YAuSe2 (Pmn21, no. 31), at 300 K
functional: r²SCAN+rVV10
a-axis lattice thermal conductivity: 0.96 W/(m·K)
LTC along the b-axis: 0.92 W/(m·K)
lattice part of the thermal conductivity along c: 0.78 W/(m·K)

Ba5Sb2O2 (P4/mmm, no. 123)
functional: r²SCAN+rVV10
mean onsite force constant of the barium atoms: 63 N/m
mean onsite force constant of the antimony atoms: 56 N/m
mean onsite force constant of the oxygen atoms: 63 N/m